Task: estimate the ωB97M-V//ωB97X-D3(BJ) result for the gas-phase dissociative ionization e⁻ + CrH2 → CrH⁺ + H + 2 e⁻ (remark: not checked against measurements).
Answer: E_th (thermochemical, 0 K) 9.67 eV

Task: estimate the r2SCAN-D4//ωB97X-D3(BJ) result for the gas-phase ion-pair formation e⁻ + InMe(OMe)2 → InMe(OMe)⁺ + OCH3⁻ + e⁻ (remark: not checked against measurements).
Answer: E_th (thermochemical, 0 K) 8.08 eV

Q: What does r2SCAN-D4//ωB97X-D3(BJ) give for the gas-phase ion-pair formation e⁻ + In(NH2) → In⁺ + NH2⁻ + e⁻ (remark: not checked against measurements)?
A: The E_th (thermochemical, 0 K) is 8.31 eV.

Task: estimate the r2SCAN-D4//ωB97X-D3(BJ) result for the gas-phase dissociative electron attachment e⁻ + SnMe3Cl → SnMe3 + Cl⁻ (remark: not checked against measurements).
Answer: E_th (thermochemical, 0 K) 0.65 eV

Task: estimate the PBE0-D3(BJ)//ωB97X-D3(BJ) result for the gas-phase ion-pair formation e⁻ + SnHI3 → SnI3⁺ + H⁻ + e⁻ (remark: not checked against measurements).
Answer: E_th (thermochemical, 0 K) 9.65 eV

Task: estimate the CCSD(T)//ωB97X-D3(BJ) result for the reaction SbH2(SiH3)(g) + e⁻ → SbH(SiH3)(g) + H⁻(g) (remark: not checked against measurements).
Answer: E_th (thermochemical, 0 K) 2.04 eV

Q: What does B2GP-PLYP-D3(BJ)//ωB97X-D3(BJ) give for the gas-phase dissociative ionization e⁻ + PtOF2 → PtOF⁺ + F + 2 e⁻ (remark: not checked against measurements; spin-contaminated)?
A: The E_th (thermochemical, 0 K) is 13.74 eV.

Q: What does B2GP-PLYP-D3(BJ)//ωB97X-D3(BJ) give for the gas-phase dissociative ionization e⁻ + Nb(NtBu)(NEt2)2 → Nb(NEt2)2 + NtBu⁺ (rearranged) + 2 e⁻ (remark: not checked against measurements)?
A: The E_th (thermochemical, 0 K) is 11.74 eV.

Task: estimate the PBE0-D3(BJ)//ωB97X-D3(BJ) result for the gas-phase dissociative electron attachment e⁻ + tBuOH → CH3C(CH2)(CH3)OH⁻ + H (parent molecule: tert-butanol) (remark: not checked against measurements).
Answer: E_th (thermochemical, 0 K) 3.70 eV

Q: What does PBE0-D3(BJ)//ωB97X-D3(BJ) give for the gas-phase dissociative ionization e⁻ + Ru(PhEt)(C4H6) → Ru(PhEt) + 1,3-C4H6⁺ + 2 e⁻ (PhEt: ethylbenzene, ligand: butadiene) (remark: not checked against measurements)?
A: The E_th (thermochemical, 0 K) is 12.23 eV.

Q: What does B2GP-PLYP-D3(BJ)//ωB97X-D3(BJ) give for the gas-phase dissociative ionization e⁻ + Si(iBu)Cl2 → Si(iBu)Cl⁺ + Cl + 2 e⁻ (remark: not checked against measurements)?
A: The E_th (thermochemical, 0 K) is 11.44 eV.

Task: estimate the B2GP-PLYP-D3(BJ)//ωB97X-D3(BJ) result for the gas-phase ion-pair formation e⁻ + EtCpH → C5H5⁻ (SMILES [C]1=CC=CC1) + C2H5⁺ + e⁻ (parent molecule: 1-ethylcyclopentadiene) (remark: not checked against measurements).
Answer: E_th (thermochemical, 0 K) 11.38 eV

Task: estimate the PBE0-D3(BJ)//ωB97X-D3(BJ) result for the gas-phase dissociative electron attachment e⁻ + HfI(NMe2) → Hf(NMe2) + I⁻ (remark: not checked against measurements).
Answer: E_th (thermochemical, 0 K) 0.75 eV

Q: What does r2SCAN-D4//ωB97X-D3(BJ) give for the gas-phase ion-pair formation e⁻ + MnCp2 → MnCp⁺ + Cp⁻ + e⁻ (remark: not checked against measurements; a ground state's spin is unsure)?
A: The E_th (thermochemical, 0 K) is 8.09 eV.

Task: estimate the r2SCAN-D4//ωB97X-D3(BJ) result for dissociative electron attachment to gas-phase RuH2Cl yielding RuH2⁻ + Cl (remark: not checked against measurements; a species has a lower, rearranged form).
Answer: E_th (thermochemical, 0 K) 2.71 eV

Task: estimate the CCSD(T)//ωB97X-D3(BJ) result for the gas-phase dissociative electron attachment e⁻ + NEtMe2 → CH2NMe2 + CH3⁻ (parent molecule: ethyldimethylamine) (remark: not checked against measurements).
Answer: E_th (thermochemical, 0 K) 3.37 eV

Task: estimate the B2GP-PLYP-D3(BJ)//ωB97X-D3(BJ) result for electron-attachment-induced ligand dissociation of gaseous SnCl4(py) into SnCl4⁻ and py (py: pyridine) (remark: not checked against measurements).
Answer: E_th (thermochemical, 0 K) -1.71 eV

Q: What does ωB97M-V//ωB97X-D3(BJ) give for the reaction BCl3(NH3)(g) + e⁻ → BCl2(NH3)⁻(g, weakly bound fragment complex) + Cl(g) (remark: not checked against measurements)?
A: The E_th (thermochemical, 0 K) is 4.49 eV.

Task: estimate the ωB97M-V//ωB97X-D3(BJ) result for the reaction RhCl(CO)(g) + e⁻ → RhCl⁻(g) + CO⁺(g) + e⁻ (remark: not checked against measurements; a ground state's spin is unsure; spin-contaminated).
Answer: E_th (thermochemical, 0 K) 14.40 eV

Q: What does ωB97M-V//ωB97X-D3(BJ) give for the gas-phase dissociative ionization e⁻ + GeH2(thf) → GeH(thf)⁺ + H + 2 e⁻ (thf: tetrahydrofuran) (remark: not checked against measurements)?
A: The E_th (thermochemical, 0 K) is 8.77 eV.

Task: estimate the ωB97M-V//ωB97X-D3(BJ) result for the gas-phase dissociative ionization e⁻ + PMe2(NHtBu) → PMe2⁺ + NHtBu + 2 e⁻ (remark: not checked against measurements).
Answer: E_th (thermochemical, 0 K) 11.05 eV

Q: What does r2SCAN-D4//ωB97X-D3(BJ) give for the reaction Fe(PF3)2(g) + e⁻ → Fe(PF3)(g) + PF3⁻(g) (remark: not checked against measurements; a ground state's spin is unsure)?
A: The E_th (thermochemical, 0 K) is 1.64 eV.

Q: What does PBE0-D3(BJ)//ωB97X-D3(BJ) give for the gas-phase dissociative electron attachment e⁻ + GaH2(OSiMe3) → GaH(OSiMe3)⁻ + H (remark: not checked against measurements)?
A: The E_th (thermochemical, 0 K) is 1.58 eV.

Task: estimate the ωB97M-V//ωB97X-D3(BJ) result for the gas-phase dissociative ionization e⁻ + Pt(MeCp)Me → PtMe⁺ + MeCp + 2 e⁻ (remark: not checked against measurements; a ground state's spin is unsure; spin-contaminated; lacks the spin-orbit correction).
Answer: E_th (thermochemical, 0 K) 11.18 eV